Simulation summary

CH2CHCH2-precovered Ru(0001) (2.9 CH2CHCH2 per nm²) with adsorbed OOH, 1.02 nm² cell by rev-vdW-DF2 (remark: an adsorbed state may be short-lived) → shortest interfacial O–Ru bond, adsorbate O to surface Ru 1.96 Å, O-O bond length of the adsorbed species 1.54 Å, d_O–H of the adsorbed species 0.98 Å